Computed values

Calculations on Rb$_{3}$NaCr$_{2}$Cl$_{9}$ (P$\bar{3}$m1) with r²SCAN+U+rVV10 yield an effective mass of holes in the a–b plane of 1.9 m₀ and a c-axis hole effective mass of 2.2 m₀.
Calculations on CaPbMo2O8 (P-3m1) with DFT-r2SCAN yield an effective mass of holes in the a–b plane of 4.1 m₀ and a c-axis hole effective mass of 1.0 m₀.
Calculations on Rb5I4Br (Immm) with r²SCAN+rVV10 yield a m$_{h}$* along b of 2.1 m₀, an effective hole mass parallel to a of 2.3 m₀ and a c-axis hole effective mass of 9.2 m₀.
Calculations on Ba$_{3}$LaZnWReO$_{12}$ (R3m) with DFT-r2SCAN yield an effective mass of holes in the a–b plane of 3.3 m₀ and a c-axis hole effective mass of 39 m₀.
Calculations on YInS$_{3}$ (R$\bar{3}$) with DFT-r2SCAN yield an effective mass of holes in the a–b plane of 1.2 m₀ and a c-axis hole effective mass of 1.1 m₀.
With r²SCAN+U+rVV10, we obtain for MgMnCl$_{4}$ (R$\bar{3}$m) an effective mass of holes in the a–b plane of 1.9 m₀.
With DFT-r2SCAN, we obtain for Li$_{7}$Sr$_{2}$CuN$_{4}$ (Imm2) an effective hole mass parallel to a of 0.60 m₀ and a m$_{h}$* along b of 5.4 m₀.
Calculations on RbTlGa$_{2}$F$_{8}$ (I$\bar{4}$) with DFT-r2SCAN yield an effective mass of holes in the a–b plane of 4.2 m₀ and a c-axis hole effective mass of 8.9 m₀.
With DFT-r2SCAN, we obtain for Sr$_{2}$YSbO$_{6}$ (R$\bar{3}$) an effective mass of holes in the a–b plane of 3.1 m₀ and a c-axis hole effective mass of 3.6 m₀.
With r²SCAN+U+rVV10, we obtain for RbCo$_{2}$SbBr$_{8}$ (R$\bar{3}$) an effective mass of holes in the a–b plane of 6.7 m₀ and a c-axis hole effective mass of 6.8 m₀.
Calculations on TlRe$_{3}$S$_{4}$Cl$_{2}$ (P$\bar{1}$) with r²SCAN+rVV10 yield an effective hole mass parallel to a of 1.9 m₀ and a m$_{h}$* (⊥ ac plane) of 16 m₀.
Calculations on PbTcO$_{4}$Cl (C2/m) with r²SCAN+rVV10 yield a m$_{h}$* at 8° from [101] of 2.1 m₀ and an effective hole mass at right angles to that direction of 3.4 m₀.
Calculations on Sr$_{3}$C$_{3}$H$_{2}$ (Cmcm) with DFT-r2SCAN yield an effective hole mass parallel to a of 0.97 m₀, a c-axis hole effective mass of 10 m₀ and a m$_{h}$* along b of 25 m₀.
With DFT-r2SCAN, we obtain for lanthanum fluoride molybdate (C2/m) a m$_{h}$* at 5° from [101] of 12 m₀ and a m$_{h}$* at 14° from [10$\bar{1}$] of 22 m₀.
With DFT-r2SCAN, we obtain for PtGeAs (Pbca) a c-axis hole effective mass of 0.11 m₀, an effective hole mass parallel to a of 0.37 m₀ and a m$_{h}$* along b of 0.75 m₀.
With DFT-r2SCAN, we obtain for Gd2HfO5 (Pnma) an effective hole mass parallel to a of 6.2 m₀, a c-axis hole effective mass of 7.1 m₀ and a m$_{h}$* along b of 15 m₀.